CrNiPd14 (No. 38) / r2SCAN with spin–orbit coupling / MCA constant 0.040 MJ/m³ / magnetocrystalline anisotropy energy 0.029 meV per magnetic atom
CrFe8Sc3 (No. 160) / r2SCAN with spin–orbit coupling / μ_orb of Cr (spins ∥ c) -0.024 Bohr magnetons / Cr orbital moment for magnetization along the a axis -0.024 Bohr magnetons
dilithium naphthalenedicarboxylate (No. 14), Cl_O, 4e site (0.08, 0.04, 0.69), in equilibrium with the decomposition products of the host / r2SCAN+rVV10 with HSE06 band edges (remark: further charges may be stable) / charge-state +1 formation energy (E_F at the VB maximum) 0.89 eV
CuFeHfSc (No. 99) / r2SCAN / mean spins by Hirshfeld partitioning (Fe) 1.31 μB
Al2Ir2Mg (No. 127) / r2SCAN / electric field gradient (EFG) V_zz at iridium nuclei -25.5 ×10²¹ V/m² / EFG asymmetry (Ir) 0.62
grattarolaite (Fe3O3(PO4)) (R3m) / r2SCAN with spin–orbit coupling / μ_orb of Fe (spins ∥ c) 0.015 Bohr magnetons / Fe orbital moment for magnetization along the a axis 0.015 Bohr magnetons
Cu5PdPt6 (No. 10) / r2SCAN / EFG asymmetry (Pd) 0.96
NPuScSe2 (No. 129) / r2SCAN / energy of cohesion 5.20 eV per atom / total density of states (TDOS) at E_F 0.23 per eV per atom / unrenormalized Sommerfeld coefficient γ_0 2.70 mJ/(mol K²) / mass density 7.47 g/cm3
Mg2NbN3 (C2/c), Mg on Nb's site / r2SCAN with HSE06 band edges / classical electron capture barrier for charge state -2 0.27 eV
Ba4P2I (R-3m) / r2SCAN+rVV10 / magnetization M 0.00 μ_B/atom
AuGe2In6 (No. 189), Au-197 Moessbauer spectrometry / r2SCAN / gold quadrupole splitting Δ 0.35 mm/s / electric field gradient (EFG) V_zz at gold nuclei 3.28 ×10²¹ V/m² / EFG asymmetry (Au) 0.00
Al4Fe5Si (No. 123) / r2SCAN / saturation magnetisation μ_0M_s 0.26 T / degree of spin polarisation at the Fermi energy -22 %
IrGe (P63/mmc) / r2SCAN / electric field gradient (EFG) V_zz at iridium nuclei -28.8 ×10²¹ V/m² / EFG asymmetry (Ir) 0.00 / Ir quadrupolar coupling magnitude 568 MHz / highest zero-field quadrupole resonance frequency of the Ir nuclei 284 MHz
Ba4MnO8Ru (No. 65) / r2SCAN with spin–orbit coupling / Ru orbital moment for magnetization along the a axis -0.006 Bohr magnetons / μ_orb of Ru (spins ∥ c) -0.006 Bohr magnetons
AgB2Ba2O6 (No. 12) / r2SCAN shifted to the HSE06 gap / α at 589 nm (direct transitions only) 62 per μm
Cs2Hg2I6Th (No. 12) / r2SCAN+rVV10 / Hg quadrupolar coupling magnitude 67.7 MHz / highest zero-field quadrupole resonance frequency of the Hg nuclei 34.1 MHz
Cu2HgI3Br (Cm) / r2SCAN+rVV10 / electric field gradient (EFG) V_zz at mercury nuclei 11.1 ×10²¹ V/m² / EFG asymmetry (Hg) 0.49
rhombohedral BTO (No. 160), Ni_Ti, growth conditions giving the lowest defect formation energy / r2SCAN with HSE06 band edges / energy of defect formation with the Fermi level at the gap centre 0.15 eV
copper carbodiimide (No. 63) / r2SCAN shifted to the HSE06 gap / n(589 nm) 3.93 / birefringence at 589 nm 5.459
IrRuTe6 (No. 2) / r2SCAN+rVV10 / Ir quadrupolar coupling magnitude 78.6 MHz / highest zero-field quadrupole resonance frequency of the Ir nuclei 43.2 MHz
tetragonal lanthanum oxyfluoride, O_F, growth conditions giving the lowest defect formation energy / r2SCAN with HSE06 band edges / charge-state 0 formation energy (E_F at the VB maximum) 0.90 eV / charge-state -1 formation energy (E_F at the VB maximum) 2.29 eV
C12H18ClIrO (No. 2) / r2SCAN+rVV10 / O quadrupolar coupling magnitude 0.634 MHz / highest zero-field quadrupole resonance frequency of the O nuclei 0.190 MHz
Ca2PdF6 (Cmce), holes / HSE06 with spin–orbit coupling (remark: The holes are so heavy that they may hop rather than move in bands, which the calculation assumes) / peak relaxation-time-normalized power factor at 300 K 1.8 ×10¹⁰ W/(m K² s)
BiCa2GaSb (No. 59) / r2SCAN+rVV10 / electric field gradient (EFG) V_zz at calcium nuclei 0.72 ×10²¹ V/m² / EFG asymmetry (Ca) 0.49 / Ca quadrupolar coupling magnitude 0.712 MHz / highest zero-field quadrupole resonance frequency of the Ca nuclei 0.149 MHz / electric field gradient (EFG) V_zz at bismuth nuclei -51.6 ×10²¹ V/m² / EFG asymmetry (Bi) 0.07
AsS3Si (No. 12) / r2SCAN with spin–orbit coupling / thermoelectric power of the undoped crystal at 900 K 117 uV/K
AlO6SbSn (No. 163), Sb_Sn, growth conditions giving the lowest defect formation energy / r2SCAN with HSE06 band edges (remark: further charges may be stable) / energy of defect formation with the Fermi level at the gap centre -0.72 eV
AuNiZr (No. 107), Au-197 Moessbauer spectrometry / r2SCAN / gold quadrupole splitting Δ -1.64 mm/s / electric field gradient (EFG) V_zz at gold nuclei -15.5 ×10²¹ V/m² / EFG asymmetry (Au) 0.00
C7H13Cl3HgN2 (No. 9) / r2SCAN+rVV10 / electric field gradient (EFG) V_zz at mercury nuclei -30.8 ×10²¹ V/m² / EFG asymmetry (Hg) 0.76 / Hg quadrupolar coupling magnitude 288 MHz / highest zero-field quadrupole resonance frequency of the Hg nuclei 158 MHz
YMn4Fe8 (I4/mmm) / r2SCAN with spin–orbit coupling / μ_orb of Mn (spins ∥ c) 0.012 Bohr magnetons / Mn orbital moment for magnetization along the a axis 0.007 Bohr magnetons
PtRu2 (No. 139) / r2SCAN / electric field gradient (EFG) V_zz at ruthenium nuclei -0.25 ×10²¹ V/m² / Ru quadrupolar coupling magnitude 2.77 MHz / highest zero-field quadrupole resonance frequency of the Ru nuclei 0.831 MHz / electric field gradient (EFG) V_zz at platinum nuclei 6.63 ×10²¹ V/m² / EFG asymmetry (Pt) 0.00
tin(II) oxysulfate (No. 114), In_Sn, at (0.02, 0.29, 0.76), Wyckoff 8e, for the growth condition that minimizes the defect's E_f / r2SCAN with HSE06 band edges / charge-state +1 formation energy (E_F at the VB maximum) -0.25 eV
Zn2Ti3O8 (P4332), electrons / HSE06 with spin–orbit coupling / thermopower at 300 K for a doping level of 1e+21 cm⁻³ -30 uV/K